First-principles data

- Cr5P4I4 in P3m1, Br substituting for I (3-fold site), 1 in 8: MACE-MPA-0 (machine-learned potential) energy of substitution -0.70 eV
- Si$_2$GeSn in R3m, No. 160, point defect Al$_\text{Si}$ (next to 1 Ge and 3 Sn), sublattice concentration 1/14: PET-OMat-S (machine-learned potential) energy of substitution 0.33 eV
- MgAl$_2$ in I4$_1$/amd, No. 141, point defect Zn$_\text{Al}$, +1.5% biaxial strain in the (001) plane, 1/16 doping: PET-OMAD-S (machine-learned potential) energy of substitution -0.19 eV
- beta-Si$_3$N$_4$ in P6$_3$/m, No. 176, point defect Ge$_\text{Si}$, sublattice concentration 1/12: DFT (PBE) energy of substitution 2.57 eV
- CuSb$_2$GaTe$_5$ in P3m1, No. 156, point defect Bi$_\text{Te}$ (site 5 of 5), sublattice concentration 1/20: PBE+D3(BJ) energy of substitution 0.32 eV
- NaCrSe$_2$ in R-3m, No. 166, point defect Ti$_\text{Cr}$, sublattice concentration 1/7: MACE-MPA-0 (machine-learned potential) energy of substitution -1.47 eV
- ScInN$_2$ in R-3m, No. 166, point defect Ge$_\text{N}$, +1.2% (0001) biaxial strain ({111} of the parent cubic lattice), 1 out of 14 replaced: DFT (PBEsol) energy of substitution 5.13 eV
- AlB2-type NbB$_2$, point defect Ti$_\text{Nb}$, +1.2% biaxial strain in the (0001) plane, 1/8 doping: rev-vdW-DF2 (remark: doubtful: it includes the strain energy of another functional's geometry) energy of substitution -1.13 eV
- Ti6TaVC4 in Cm, W substituting for Ti (site 4 of 4), 1 in 12: PET-OMat-S (machine-learned potential) energy of substitution 0.66 eV
- MgZnCl$_4$ in P-4m2, No. 115, point defect Li$_\text{Mg}$, sublattice concentration 1/4: DFT (PBEsol) (remark: doubtful: it includes the strain energy of another functional's geometry) energy of substitution 2.41 eV
- Ga2Al2N2AsP in P2, C substituting for P, 1 in 4: r2SCAN meta-GGA energy of substitution 1.54 eV
- Al$_3$PAs$_2$ in Imm2, No. 44, point defect Te$_\text{P}$, sublattice concentration 1/5: LAK (remark: doubtful: it includes the strain energy of another functional's geometry) energy of substitution 2.20 eV
- MgAu$_2$PbSn$_2$ in R3m, No. 160, point defect In$_\text{Pb}$, sublattice concentration 1/4: DFT-LDA (remark: doubtful: it includes the strain energy of another functional's geometry) energy of substitution -0.38 eV
- In5GaS6, Ge substituting for In (site 2 of 3) in a sheet, 1 in 15: DFT (PBEsol) (remark: doubtful) energy of substitution 1.51 eV
- ZrNbN$_2$ in P-6m2, No. 187, point defect S$_\text{N}$, sublattice concentration 1/18: MACE-MPA-0 (machine-learned potential) energy of substitution 2.22 eV
- In$_5$GaAlN$_7$ in Cm, No. 8, point defect C$_\text{N}$ (site 2 of 7), sublattice concentration 1/21: optB88-vdW (remark: doubtful: it includes the strain energy of another functional's geometry) energy of substitution 3.40 eV